Computed values

formula	system	method	d_min(N_ads-Cu_surf) [Å]
NMe3 adsorbed on bare Cu(111)	coverage 1.14 per nm², intact	rev-vdW-DF2	2.24